At the PET-OMat-S (machine-learned potential) level, BaRh2Sb (R-3m) shows a lowest Γ-point phonon frequency excluding acoustic modes (imaginary reported as negative) of 54.87 cm-1.
At the r2SCAN+rVV10+SOC level, CdPb2Se2Te(010) surface (Immm) (t_film = 9.1 Å) shows a theoretical Eg^dir of 0.491 eV.
According to r²SCAN, the (11-20) surface of PtFeO2 (R-3m) (6.9 Å film) has an E_surf of 1.20 J/m².
According to r²SCAN, Mg4Pd7PtZr4 (Cm) has a formation enthalpy of -0.72 eV/atom.
At the GGA-PBEsol level, the neutral Si vacancy (site 4 of 6) in CSi3Sn (Cm) (30-site supercell) (remark: doubtful: this method may have relaxed the cell to another structure than the given one) shows an average DOS within approximately ±0.4 eV of the Fermi level of 0.161 states/eV per atom.
According to r²SCAN, a Ni-on-Cu substitution in CaCu2O3 (Pmmn) (1/16 substitution) has an a-axis length of 4.057 Å, a lattice parameter b of 10.16 Å, a c-axis length of 3.555 Å, an average distance from the dopant site to its 4 nearest neighbors of 1.881 Å and a relative variation of the volume per atom of 0.041 %.
According to GGA-PBEsol, an Ir-on-Mg substitution in B4 MgSe (2.78% Ir doping) has a total magnetization of the cell of 3 Bohr magnetons and a maximum local spin moment of 1.493 Bohr magnetons.
At the N12 level, Hg2Al5In3Sb8Te2 (Pm) shows an average volume per atom of 31.6 Å³/atom.
At the GGA-PBEsol level, Fe4Ge2Lu(100) surface (P42/mnm) (t_film = 7.0 Å) shows an avg. NN distance rNN of 2.351 Å, a film thickness t from the outermost nuclear positions of 6.802 Å and a smallest interatomic separation of 2.238 Å.
At the r2SCAN+rVV10 level, an isolated sheet of MnRhSe4 (P2/m) (layer number N = 1) shows an avg. NN distance rNN of 2.470 Å, an out-of-plane distance between the outermost atoms of 2.911 Å, an a-axis length of 3.518 Å and a lattice parameter b of 5.931 Å.
At the r²SCAN level, N6YZr5(010) surface (C2/m) (t_film = 4.9 Å) shows an E_surf of 3.17 J/m².
According to HSE, Pd4Pt5 (I4/mmm) has an average DOS within approximately ±0.4 eV of the Fermi level of 1.208 states/eV per atom.